Computed values

## surface reaction MoCl4(ads) + Al(ads) → MoCl3(ads) + AlCl(ads) on Mo(110) bearing 14.3 preadsorbed Al per nm², periodic surface cell of 1.12 square nanometres
rev-vdW-DF2 results
remark: this method missed its lab check on clean surfaces' barriers; the clean surface's value is doubtful; the barrier may be too low, as DFT didn't follow the whole path
change in transition-state energy from the clean surface, with both energies relative to the gas: 2.80 eV

## dissociation of Ir(CH2CHCH2)3* into Ir(CH2CHCH2)2* and CH2CHCH2* on the Ir(111) surface precovered with CH2CHCH2 at 1.9 nm⁻², periodic surface cell of 1.61 square nanometres
RPBE//rev-vdW-DF2 results
remark: it binds differently on the clean surface; the clean surface's value is doubtful
change in transition-state energy from the clean surface, with both energies relative to the gas: 0.28 eV